First-principles data

transition-state theory on optB88-vdW//r2SCAN+rVV10 predicts that bis(ethylbenzene)molybdenum adsorbed on a full inhibitor layer of trimethoxy(propyl)silane (bound by Si(nPr)(OMe)3 + H* → SiC5H13O2* + CH4O; 2.8 per nm²), less one molecule per cell, on a-SiO2 slab with 4.1 surface OH per nm² (1.45 nm² cell, gas at 10 Pa) (remark: not checked against measurements; one patch of a glass that a learned potential made; the slab has a lower form; with estimated vibrations) has a log10 of the equilibrium fractional coverage by the intact molecule at 250 °C, ignoring reactions of -3.7.

transition-state theory on optB88-vdW//r2SCAN+rVV10 gives diethyl disulfide adsorbed on bare W(110) (1.13 nm² cell, gas at 10 Pa) (remark: not checked against measurements; a lower, reacted state exists) a log10 of the equilibrium fractional coverage by the intact molecule at 250 °C, ignoring reactions of 0.0.

transition-state theory on rev-vdW-DF2//r2SCAN+rVV10 predicts that (3-aminopropyl)triethoxysilane adsorbed on a-Si3N4 slab terminated by NH2 (4.3 nm⁻²) and NH (4.3 nm⁻²) (1.16 nm² cell, gas at 10 Pa) (remark: not checked against measurements; crowded by its periodic images; one patch of a glass that a learned potential made; the slab has a lower form) has a log10 of the equilibrium fractional coverage by the intact molecule at 250 °C, ignoring reactions of -5.6.